Calculated properties

Calculations on O vacancy decorated with 2 H atoms near the amorphous HfO2/amorphous SiO2 interface (a-SiO2 side of interface 1, d = 5.5 Å) with r²SCAN (remark: one site in one model; shallow levels aren't counted; the passivant doesn't stay bonded at the defect; its depth differs with its charge) yield a q(E_F = E_VBM), a-HfO2 of 2 e and a defect charge state with the Fermi level at the conduction band edge of amorphous HfO2 of 0.00 e.